compound  case  functional  remark  result
Si(100)-(2×1), with one Cl on each dimer atom  etch step (*Ge)2SiCl2 + HCl(g) → (*Ge)SiCl3 + *GeH (HCl breaking the Si-Ge back bond; once the site has reacted with 1 Cl2; Ge in place of three of the site's Si neighbours), 1.18 nm² cell  rev-vdW-DF2//r2SCAN+rVV10  not checked against measurements; includes the strain of a crowded layer  adsorption energy before reaction (negative if bound) -0.15 eV; reaction energy (from the separated reactants to the product) -0.06 eV; reaction energy (from the separated reactants to the product, at the best site found) -0.70 eV
α-cristobalite SiO₂(101) at a single-silanol coverage of 4.9 groups/nm²  etch step (*O)3Si(CF3) + H2O(g) → (*O)2Si(CF3)(OH) + *OH (H2O breaking the Si-O back bond), 1.63 nm² surface cell  HSE06-D3(BJ)//r2SCAN+rVV10 with a ωB97M-V cluster correction  not checked against measurements  adsorption energy before reaction (negative if bound) -0.53 eV; reaction energy (from the separated reactants to the product) 0.03 eV
clean InP(001)-2×4 with mixed dimers  reaction Ga(C2H5)3(g) → Ga(C2H5)2* + C2H5* (dissociative adsorption; Ga(C2H5)2 goes to the P atom and C2H5 to the In atom) at the two atoms of one dimer (bare In and bare P), 2.77 nm² cell  RPBE//r2SCAN+rVV10  not checked against measurements  adsorption energy before reaction (negative if bound) 0.01 eV; reaction energy (from the separated reactants to the product) -0.44 eV
otherwise H-terminated Si(001)-(2×1)  reaction SiH2Cl2(g) → SiHCl2* + H* (dissociative adsorption; SiHCl2 goes to the Ge atom and H to the Si atom) at the two atoms of one dimer (bare Si and bare Ge), 2.36 nm² surface cell  RPBE//r2SCAN+rVV10  not checked against measurements  adsorption energy before reaction (negative if bound) 0.15 eV; reaction energy (from the separated reactants to the product) -1.37 eV
ZnO(10-10) (wurtzite, P6_3mc, bare surface)  ligand transfer O* + COCl2 → O-COCl* + Cl*, which hands Cl to a top Zn atom (originally bonded to 3 O), 1.34 nm² surface cell  HSE06-D3(BJ)//r2SCAN+rVV10  not checked against measurements  adsorption energy before reaction (negative if bound) -0.78 eV; reaction energy (from the separated reactants to the product) -3.14 eV
AlN(10-10) slab whose top Al atoms each carry one NH₂ and whose top N atoms each carry one H  reaction N-AlMe(OiPr)* + NH2 → N-Al(OiPr)(CH2)* + NH3 (hydrogen abstraction by a radical; following N-H* + AlMe2(OiPr) → N-AlMe(OiPr)* + CH4; the grafted Al is bonded to one N and one NH2 of the surface), 0.93 nm² supercell  HSE06-D3(BJ)//r2SCAN+rVV10  not checked against measurements; no other adsorption site was searched  adsorption energy before reaction (negative if bound) -0.19 eV
H-covered 4H-SiC(11-20)  reaction SiH2(g) + H* → SiH3* (insertion in a surface bond) at a surface Si atom, 1.07 nm² cell  HSE06-D3(BJ)//r2SCAN+rVV10  not checked against measurements; a structure isn't fully relaxed  adsorption energy before reaction (negative if bound) -1.16 eV; reaction energy (from the separated reactants to the product) -2.73 eV
Si(001)-(2×1)-H surface, one P atom located just below the surface reaction site  reaction Ge2H6(g) + H* → GeH3* + GeH4(g) (exchange with a surface group; the two bonds swap partners) at a surface Si atom, 2.36 nm² surface cell  RPBE//r2SCAN+rVV10  not checked against measurements  adsorption energy before reaction (negative if bound) 0.38 eV; reaction energy (from the separated reactants to the separated products) 0.10 eV; reaction energy (from the separated reactants to the adsorbed products, before desorption) 0.30 eV; desorption energy of the gaseous product -0.20 eV
clean (0001)-oriented α-Al₂O₃ slab  ligand transfer O* + CCl4 → O-CCl3* + Cl*, which hands Cl to a top Al atom (originally bonded to 3 O), 1.37 nm² surface cell  HSE06-D3(BJ)//r2SCAN+rVV10  not checked against measurements  adsorption energy before reaction (negative if bound) -0.84 eV
Ge(100)-2×1 with both atoms of every dimer capped by a single H  reaction Ge-H* + HfCl4 → Ge-Cl* + HfHCl3 (ligand's swap with surface hydrogen), 1.28 nm² surface cell  rev-vdW-DF2//r2SCAN+rVV10  not checked against measurements  adsorption energy before reaction (negative if bound) -0.46 eV; reaction energy (from the separated reactants to the separated products) 1.23 eV; reaction energy (from the separated reactants to the adsorbed products, before desorption) 0.55 eV; desorption energy of the gaseous product 0.68 eV
SrF₂(111) surface  ligand transfer F* + Si(CH3)4 → CH3* + SiF(CH3)3, which hands CH3 to a top Sr atom (originally bonded to 7 F), 1.29 nm² surface cell  r2SCAN+rVV10  not checked against measurements  adsorption energy before reaction (negative if bound) -0.37 eV; reaction energy (from the separated reactants to the separated products) 1.51 eV; reaction energy (from the separated reactants to the adsorbed products, before desorption) 0.95 eV; desorption energy of the gaseous product 0.55 eV
bare m-HfO₂(001) surface  etch step CF3I(g) → CF3 (on 1 O) + I (on 2 Hf) (CF3I breaking its C-I bond), 1.06 nm² surface cell  ωB97M-V//r2SCAN+rVV10  not checked against measurements; the surface is metastable, as it has a lower form  adsorption energy before reaction (negative if bound) -0.75 eV; reaction energy (from the separated reactants to the product) -3.31 eV
bare m-ZrO₂(-111) surface  etch step *Zr + *OH + HF(g) → *Zr-F + H2O(g) (HF turning OH into H2O; once the site has reacted with 1 HF), 1.33 nm² surface cell  rev-vdW-DF2//r2SCAN+rVV10  not checked against measurements; other bonds change too  adsorption energy before reaction (negative if bound) -0.71 eV
fluorinated anatase TiO₂(101), with 10.3 F per nm²  ligand transfer F* + Si(CH3)4 → CH3* + SiF(CH3)3, which hands CH3 to a top Ti atom (originally bonded to 4 O and 2 F), 1.16 nm² surface cell  RPBE//r2SCAN+rVV10  not checked against measurements  adsorption energy before reaction (negative if bound) 0.24 eV; reaction energy (from the separated reactants to the separated products) 0.52 eV; reaction energy (from the separated reactants to the adsorbed products, before desorption) 0.71 eV; desorption energy of the gaseous product -0.19 eV
SnF₄(001) surface  ligand transfer F* + BCl3 → Cl* + BFCl2, which hands Cl to a top Sn atom (originally bonded to 6 F), 1.65 nm² surface cell  RPBE//r2SCAN+rVV10  not checked against measurements  adsorption energy before reaction (negative if bound) 0.31 eV; reaction energy (from the separated reactants to the separated products) -0.75 eV; reaction energy (from the separated reactants to the adsorbed products, before desorption) -0.49 eV; desorption energy of the gaseous product -0.26 eV
α-AlF3(01-12) at its fivefold site  ligand transfer F* + Hhfac → hfac* + HF, which hands hfac to a top Al atom (originally bonded to 5 F), 1.92 nm² cell  RPBE//r2SCAN+rVV10  not checked against measurements  adsorption energy before reaction (negative if bound) -0.34 eV; reaction energy (from the separated reactants to the separated products) 0.38 eV